formula & space group & system & theory & remark & result \\
\hline
Ca-La-Pd-Pt compound Ca2La4Pd5Pt & I4/mmm, no. 139 & - & DFT-PBEsol & - & N(E) within ~0.4 eV of E_F 0.606 states/eV per atom; VRH shear modulus G 22.31 GPa; aggregate Young's modulus Y (VRH) 60.37 GPa; highest Γ-point phonon frequency of the simulation cell 195.2 cm⁻¹; mixing enthalpy with respect to P4/mmm CaLa2Pd3 and P4/mmm CaLa2Pt3 -6.197 meV atom⁻¹; Voigt-Reuss-Hill Poisson ratio ν_VRH 0.353 \\
Co-Mn compound CoMn & P4/mmm, no. 123 & - & DFT-HSE06 & doubtful & atomic volume 13.8 Å^3/atom \\
NaGaS2 & P-3m1 & - & DFT-PBEsol & - & frequency of the lowest Γ-point optical mode (negative values denote imaginary frequencies) 119.8 cm⁻¹ \\
platinum palladium selenide PtPdSe4 & P21/c, no. 14 & under biaxial strain of +4.5% in the (001) plane & rVV10 & - & atomic volume 22.5 Å^3/atom \\